Computed values

With optB88-vdW, we obtain for monoclinic Sn6S2Se3Te (C2/m, No. 12) (with the lattice vectors of Pb6S2Se3Te) a computed E_gap of 0.0 eV.

Calculations on monoclinic Mg6Ga3Si2Ge (C2, No. 5) (biaxially strained by -2.4% in the (001) plane, cell otherwise fixed) with HSE06 yield a computed E_gap of 0.0 eV.

With HSE06, we obtain for rhombohedral Mg3ZnSTe3 (R3m, No. 160) a computed E_gap of 2.5 eV.

With PBEsol, we obtain for monoclinic NaAgAu2Se2 (C2/m, No. 12) a computed E_gap of 0.9 eV.

Calculations on tetragonal Ta2Cu (I4/mcm, No. 140) with HSE12 yield a computed E_gap of 0.0 eV.

Calculations on tetragonal Nb2MoNi (P4/mmm, No. 123) with r2SCAN-L yield a computed E_gap of 0.0 eV.

Calculations on hexagonal VCoGe (P63/mmc, No. 194) (biaxially strained by -2.4% in the (0001) plane, cell otherwise fixed) with HSE06 yield a computed E_gap of 0.0 eV.

Calculations on trigonal RhNiCu (P3m1, No. 156) with PBEsol yield a computed E_gap of 0.0 eV.

Calculations on rhombohedral NaBiSe2 (R-3m, No. 166) with HSE06 yield a computed E_gap of 1.7 eV.

Measurements on CdO (Fm-3m) find an optical gap of 2.1 eV (mostly optical values, may exceed electronic gap). With PBEsol+D3, we obtain for tetragonal CdO (I4/m, No. 87) a computed E_gap of 0.3 eV.

Calculations on orthorhombic In2Ga2P3As (Fmm2, No. 42) with WC yield a computed E_gap of 0.5 eV.

Calculations on Cu3Au-type Pt3Sn with HSE06 yield a computed E_gap of 0.0 eV.